Computed values

## an extra Nb atom in amorphous Ta50Si20N30, relaxed from the largest voids, mean over sites
RPBE on r2SCAN geometries results
remark: not checked against measurements; a learned potential made the glass; an estimate, as the glass settled further at some sites
solution energy relative to bulk Nb: 0.08 eV

## amorphous Si3N4 with 4.3 NH2 and 4.3 NH per nm², etch step (*N)3Si(NH2) + HF(g) + HF(g) → (*N)3SiF + HF(g) + NH3(g) (HF replacing NH2, with a second HF as the proton's relay), at a site where one Si atom starts bonded to N at 1.73, N at 1.73, N at 1.79, N at 1.79 Å, 1.16 nm² cell
rev-vdW-DF2//r2SCAN+rVV10 results
remark: not checked against measurements; a proton is already shared or passed in the adsorbed state; one patch of a glass that a learned potential made; one site of one small amorphous model; the surface is metastable, as it has a lower form
combined adsorption energy of the two reactant molecules before reaction (negative = exothermic): -1.80 eV

## ordered Hf$_{0.5}$Zr$_{0.5}$O$_2$ (Pc, no. 7), W$_{\mathrm{Hf}}$–Sr$_{\mathrm{Hf}}$, polar orthorhombic phase, Hf and Zr in alternate (001) planes, charge -2, spin 1, about C1 symmetry, nucleus: Hf with 7 O at 2.04 to 2.25 Å, 3.49 Å from the atom with the most spin
DD-PBE0 on HSE06 geometries results
remark: hardly checked against measurements for such a metal; the isotropic part lacks core polarization
isotropic hyperfine coupling constant of ¹⁷⁷Hf: 6.93 MHz
¹⁷⁷Hf anisotropic hyperfine parameter b (A∥ = a + 2b): 0.36 MHz

## clean wz-ZnO(10-10) surface, ordered monolayer of the phosphonic acid C6H2F5O3P (R-PO(OH)2 → RPO3H* + H*, R = pentafluorophenyl, H* on a surface anion), 3.98 × 10¹⁴ molecules/cm², 2 per cell
rev-vdW-DF2 results
remark: this kind of calculation missed its lab check; such tilts were far too large; protons moved, so the layer isn't quite the equation's product
average tail tilt angle from the surface normal: 25 deg

## pristine (110) surface of rutile TiO$_2$, ordered monolayer of the alcohol C18H38O (R-OH → RO* + H*, R = octadecyl, H* on a surface anion), 3.49 × 10¹⁴ molecules/cm², 2 per cell
optB88-vdW on rev-vdW-DF2 geometries results
remark: not checked against measurements; sensitive to the slab's thickness; protons moved, so the layer isn't quite the equation's product
monolayer formation energy per molecule from the uncoated substrate and the vapor (negative values favorable): -3.35 eV

## reaction NiCp(NO)* → Ni(cyclo[CCHCHCHCH])(NO)* + H* on Ni/Si-terminated NiSi(111) precovered with 2.6 N(CH3)2 per nm², supercell area of 1.16 nm²
rev-vdW-DF2 results
remark: this method missed its lab check on clean surfaces' barriers; the layer rearranges into a higher form than its reference, and a lower one may exist; a lower path may have been missed
apparent activation barrier, referenced to the gas-phase reactant: -0.42 eV

## gas-phase transfer of the ethyl ligand from CpRu(CO)2Et to SiH(CH$_3$)$_3$, yielding CpRu(CO)2H and Si(CH$_2$CH$_3$)(CH$_3$)$_3$
ωB97M-V//ωB97X-D3(BJ) results
remark: not checked against measurements
Δ$_r$H(298 K): -69.6 kJ/mol
Gibbs free energy of reaction at 100 °C and 1 bar: -74.1 kJ/mol
Gibbs free energy of reaction at 200 °C and 1 bar: -75.2 kJ/mol
Gibbs free energy of reaction at 300 °C and 1 bar: -76.4 kJ/mol
Gibbs free energy of reaction at 400 °C and 1 bar: -77.6 kJ/mol

## Al/V co-substituted Pca2₁ HfO$_2$ (Al on 9.38% of cation sites, V on 9.38% of cation sites), relaxed lattice parameters and positions (zero stress), one Hf$_{26}$Al$_3$V$_3$O$_{64}$ SQS, no configurational averaging
r2SCAN+rVV10 results
volume per cation: 32.66 Å³
mean polar shift of the anions from ideal fluorite positions: 0.188 angstrom

## amorphous In$_2$O$_3$, defects: none
r2SCAN with semicore states results
remark: such values missed their lab check; a learned potential made the glass
¹⁷O C_Q magnitude averaged over sites and over 7 quenched models: 3.07 MHz
site-averaged absolute NQCC (C_Q) of O-17, minimum among 7 quenched structures: 2.91 MHz
upper end of the range of mean ¹⁷O C_Q magnitudes across 7 quenched samples: 3.30 MHz
1σ variation of the mean ¹⁷O C_Q magnitude across 7 quenched samples: 0.14 MHz

## amorphous In-Ga oxide (In:Ga = 1:2), O atom (bonded to 2 In and 2 Ga; 2.63 Å from the defect) at an O vacancy holding two H (charge +2; as one H on metal and a hydroxyl; the missing O was bonded to 3 Ga; nearest metals Ga at 1.8 Å, Ga at 2.3 Å, Ga at 2.7 Å, Ga at 3.0 Å and Ga at 3.0 Å)
r2SCAN results
remark: not checked against measurements; a learned potential made the glass; without the cell's charged background, about 0.2 eV higher per unit of positive charge; with the core hole its sign may differ
initial-state O 1s binding energy relative to the average for oxygen in the defect-free film: 0.19 eV
O 1s BE shift (initial state only, same atom, defective minus pristine): 0.16 eV

## RhSi (Pnma, no. 62), point defect Re$_{\mathrm{Rh}}$
r2SCAN results
QTAIM atomic charge q(Re): -0.54 e
atomic magnetic moment of rhenium: 0 Bohr magnetons
Ω$_{rel}$: 1.3 Å³
closest Re-Si contact: 2.43 angstrom
closest Re-Rh contact: 2.88 angstrom

## TaN (P-62m), I migration by the interstitial mechanism, at rest I takes a site of N and pushes that atom out, in the fastest direction, along [001], under 1 bar of I2, as if the solution stayed dilute and no compound formed
RPBE + harmonic transition-state theory on rescaled r2SCAN geometries and vibrations results
remark: not checked against measurements; the small cell strains the interstitial, raising its energy; the small cell strains the saddle, raising its energy; one saddle of the network is mostly a move of host atoms, with an assumed prefactor; a lower path may have been missed
log₁₀ of the permeability Φ (atoms m⁻¹ s⁻¹) at 100 °C: -200.0
log₁₀ of the permeability Φ (atoms m⁻¹ s⁻¹) at 400 °C: -103.4
log₁₀ of the permeability Φ (atoms m⁻¹ s⁻¹) at 800 °C: -58.6

## InP, point defect Sb$_{\mathrm{In}}$, lowest-energy structure taken separately for each charge
r2SCAN results
E(+1/0) - E$_{VBM}$: 0.89 eV
pressure coefficient of the energy separation from the VBM up to the (+1/0) level: 22 meV/GPa
pressure coefficient of the (+1/0) transition level relative to the conduction band, as depth below the CBM: 64 meV/GPa

## Si, Sb$_{\mathrm{Si}}$–Au$_{\mathrm{Si}}$, charge state +1, total spin 1/2, point group approx. Cs
r2SCAN on HSE06 geometries results
remark: the ground state is unsure
total spin-up minus spin-down population of the Au atoms: 0.16 electrons
total spin-up minus spin-down population of the Sb atoms: 0.01 electrons
total spin-up minus spin-down population of the Si atoms: 0.83 electrons

## thermal ALD of Ni on Ni(111) from Ni(CH2CHCH2)Cp, then O3, doses: 10 Pa for 2 s then 100 Pa for 10 s, with 5 s purges
a mean-field microkinetic model on rev-vdW-DF2 (worse than guessing on published processes) results
remark: this model missed its lab check; the growth of metal is probably false, as such processes give oxides; may miss an oxide, with no Hubbard U; the model has no sink for the precursor's carbon, so any that stays limits growth; saturation is unsure, as dense layers rebuild the surface; no growth of Ni, with solid C favoured; that may be false, as this functional puts deposition too far uphill
net growth per cycle of nickel at a deposition temperature of 100 °C: 0.00 atoms/nm²
net growth per cycle of nickel at a deposition temperature of 200 °C: 0.00 atoms/nm²

## a-InZnO (In:Zn = 1:5), O atom (bonded to 1 In and 3 Zn; 3.89 Å from the defect) at interstitial H (charge -1; as a hydroxyl; nearest metals Zn at 2.0 Å, Zn at 2.3 Å, Zn at 2.5 Å, Zn at 2.5 Å and Zn at 2.8 Å)
LAK on r2SCAN geometries results
remark: such values missed their lab check; a learned potential made the glass; it may ionize in a larger cell; metals trap two of the electrons, and in HSE06 such forms are almost never as stable as charge +1
¹⁷O NMR quadrupolar coupling parameter C_Q: -2.24 MHz